PBEsol gives Mn8Zn [I4/mmm] (remark: doubtful) a density of states within about 0.2 eV of the Fermi level of 1.464 states/eV per atom and a largest spin moment on one atom of 1.351 μB.
PBEsol+DMFT predicts that Cu3Ti [Pm-3m] has a largest lasting moment of a d shell in the paramagnet of 0.802 μB, a largest instantaneous moment of a d shell of 1.794 μB and a mass enhancement of the quasiparticles of 1.456.
HSE06 gives CoHfMnSi2 [I-4m2] a density of states within about 0.2 eV of the Fermi level of 0.346 states/eV per atom.
WC predicts that Ta2IrAl3 [P63/mmc] (at 16 GPa) has a density of states within about 0.4 eV of the Fermi level of 0.490 states/eV per atom.
HISS gives Cu2Ga3NiSc2Zr [Ima2] (remark: doubtful: it includes the strain energy of another functional's geometry) an energy relative to the Amm2 order of -3.925 meV/atom.
LDA gives Cu2Rb2STe [Amm2] a volume of 31.3 Å³/atom.
r2SCAN predicts that Au2U [P6/mmm] (remark: not the ground state; doubtful: it relaxed to a cell whose proportions differ from the given one's by over 8%) has a formation energy of -0.48 eV/atom.
RS-DDH predicts that C34H16 [P2_1/c] has a calculated band gap of 2.69 eV.